Compound; System; Functional; Remark; Instantaneous slab kinetic energy (t = 1.3 fs) [eV]; Instantaneous slab kinetic energy (t = 11.8 fs) [eV]; Instantaneous slab kinetic energy (t = 22.3 fs) [eV]; Instantaneous slab kinetic energy (t = 32.8 fs) [eV]; Instantaneous slab kinetic energy (t = 44.8 fs) [eV]; Instantaneous slab kinetic energy (t = 56.8 fs) [eV]
a-SiO2 surface with 4.1 Si-CH3 moieties per nm²; one impact of a neutral 25 eV Xe atom, normal incidence, aimed 0.1 Å from the highest Si atom, on a line passing 1.28 Å from H 1.7 Å above the top and 1.40 Å from C 0.8 Å above the top, slab at 0 K, depth measured below the host's highest atom, negative above it; r²SCAN molecular dynamics; "the total energy wasn't well conserved; one trajectory, not a mean; a learned potential made the glass"; 0.00; 0.00; 0.06; 0.64; 2.06; 3.39